{"formula": "In2Ag2Se3S (110) surface", "sg": "C2, no. 5", "xc": "r2SCAN+rVV10", "remark": "perhaps lowered by a distortion", "surface energy per unit area [J/m2]": 0.5}
{"formula": "Lu17Al6WO36", "sg": "P1", "xc": "PBE0", "theoretical bandgap [eV]": 3.4}
{"formula": "Sr5Mn5O13", "sg": "P4/m", "case": "(110) surface", "xc": "r2SCAN+rVV10", "surface energy per unit area [J/m2]": 1.3}
{"formula": "SnCu3", "sg": "Pmmn, no. 59", "experiment": "formation enthalpy = -32.8 kJ/mol, or -0.085 eV/atom (orthorhombic Cu3Ti type)", "xc": "BEEF-vdW", "formation energy per atom [eV atom⁻¹]": 0.0}
{"formula": "CuPd2Ta", "sg": "Pmmn, no. 59", "xc": "r²SCAN", "magnetic moment [Bohr magnetons per atom]": 0.0}
{"formula": "MoAl2O6", "sg": "P42/mnm, no. 136", "xc": "r2SCAN+rVV10", "theoretical bandgap [eV]": 1.2}
{"formula": "Mg16Sr3 (11-21) surface", "sg": "P63/mmc, no. 194", "xc": "r²SCAN", "surface energy per unit area [J/m2]": 0.8}
{"formula": "Mg2GeSe4", "sg": "I-42m, no. 121", "xc": "r2SCAN+rVV10", "magnetic moment [Bohr magnetons per atom]": 0.0}
{"formula": "Ac3P2S (105) surface", "sg": "Immm, no. 71", "xc": "GGA-PBEsol", "work function Φ [eV]": 2.6}
{"formula": "HgLi2SiO4", "sg": "Pmn21, no. 31", "xc": "G0W0@r2SCAN", "theoretical E_g^G₀W₀ [eV]": 3.78}
{"formula": "trirutile-type Ta2MgO6", "xc": "HSE", "formation energy per atom [eV atom⁻¹]": -3.0}
{"formula": "ScRhTe", "sg": "F-43m", "xc": "r²SCAN", "atomic volume [A^3/atom]": 21}
{"formula": "AuHoS2", "sg": "P3m1, no. 156", "xc": "r2SCAN+rVV10", "remark": "4f moments left out", "magnetic moment [Bohr magnetons per atom]": 0.0}
{"formula": "AsSe2", "sg": "C2", "xc": "r2SCAN+D4", "formation energy per atom [eV atom⁻¹]": -0.1}
{"formula": "NbHf3O", "sg": "Pm-3m, no. 221", "xc": "r²SCAN", "density ρ [g/cm^3]": 12.21, "decomposition energy ΔE_d (compound minus competing phases) [meV/atom]": 87, "cohesive energy E_c [eV atom⁻¹]": 6.76, "DOS at E_F [per eV per atom]": 0.48}
{"formula": "Ca2Ni6SiC", "sg": "R-3m", "xc": "r²SCAN", "shear modulus [GPa]": 55, "Young's modulus E [GPa]": 146}
{"formula": "ZrHfO4", "sg": "P-1, no. 2", "xc": "r²SCAN", "bulk elastic modulus [GPa]": 198}
{"formula": "half-Heusler SnNiTi (111) surface", "case": "spin-unpolarized", "xc": "r2SCAN+rVV10", "surface energy per unit area [J/m2]": 2.1}
{"formula": "Ta2Ti2C3 (10-17) surface", "sg": "R-3m, no. 166", "xc": "r²SCAN", "non-dissociative H2O adsorption energy with the r2SCAN functional [eV]": -0.81}
{"formula": "RhSc16Ca7Se32", "sg": "P-1, no. 2", "xc": "HSEsol", "remark": "the magnetic order is undecided", "magnetic moment [Bohr magnetons per atom]": 0.0}
{"formula": "Ti6Al7", "sg": "R-3m", "xc": "r²SCAN", "remark": "the magnetic order is undecided", "maximum local magnetic moment [Bohr magnetons]": 0.41, "J_s [T]": 0.00, "spin polarization ratio at the Fermi energy (absolute value) [%]": 0.00}
{"formula": "NbGe38Sb7I8", "sg": "R3, no. 146", "xc": "r2SCAN, without spin-orbit coupling, at 300 K", "electron density-of-states effective mass [m₀]": 4.03, "hole DOS mass [m₀]": 2.83}
{"formula": "spinel Ga2ZnO4", "xc": "a fit to the RPA's screening (on r2SCAN's bands)", "range-separation parameter μ [Å⁻¹]": 1.49}
{"formula": "ZrHf7O16", "sg": "P1, no. 1", "xc": "r²SCAN", "atomic volume [A^3/atom]": 11}